Formula & Case & Method & Remark & non-dissociative adsorption energy (negative if bound) [eV] \\
\hline
amorphous Al2O3 surface with an OH density of 7.2 nm⁻² & MoO2Cl2 adsorbed on a full inhibitor layer of (diethylamino)trimethylsilane (bound by SiMe3(NEt2) + H* → SiC3H9* + C4H11N; 2.7 per nm²), less one molecule per cell,, supercell area of 1.11 nm² & HSE06-D3(BJ)//r2SCAN+rVV10 & not checked against measurements; one patch of a glass that a learned potential made; the slab has a lower form & -1.26 \\